Calculated properties

Q: What does r2SCAN+rVV10 with HSE06 band edges give for P42/mcm AgTaF6(001) on Pca21 ZrO2(100)?
A: The valence band lineup (AgTaF6 measured from ZrO2) is 0.0259 eV and the conduction band lineup (AgTaF6 measured from ZrO2) is -0.276 eV.

Task: estimate the r2SCAN+rVV10 with HSE06 band edges result for MnPS3(001) [C2/m] deposited on Si(111) [Fd-3m].
Answer: valence band lineup (MnPS3 measured from Si) -1.62 eV and conduction band lineup (MnPS3 measured from Si) 0.249 eV

Q: What does r2SCAN+rVV10 with HSE06 band edges give for Fdd2 Sr3As4(010) on P-3m1 CaMg2Bi2(01-11), fit 2?
A: The valence band lineup (Sr3As4 measured from CaMg2Bi2) is -0.663 eV and the conduction band lineup (Sr3As4 measured from CaMg2Bi2) is -0.103 eV.

Q: What does r2SCAN+rVV10 with HSE06 band edges give for RbSmSe2(10-14) [R-3m] deposited on Al2O3(0001) [R-3c] (remark: 4f levels left out)?
A: The valence band lineup (RbSmSe2 measured from Al2O3) is 2.67 eV and the conduction band lineup (RbSmSe2 measured from Al2O3) is -3.02 eV.